Simulation summary

Within PBEsol, a neutral V_{S} center in a sheet of AsSbSTe2 (with +1.5% equibiaxial in-plane strain applied to a 35-atom cell) (remark: doubtful) is found to have an IP of 5.1 eV.
Within PBEsol, a film, in (100) orientation, of ZrO2 (ca. 8 Å thick, outermost oxygen exchanged for sulfur) is found to have an IP of 6.6 eV.
The (11-20) face of trigonal SnSi5 (P3m1) (8.0-Å-thick slab passivated with hydrogen) was studied in HSE06@PBE, where its IP equals 5.0 eV.
A two-dimensional crystal of triclinic NbSe2Br2 (P-1) (1L) was studied in PBE+D3(BJ), where its IP equals 5.2 eV.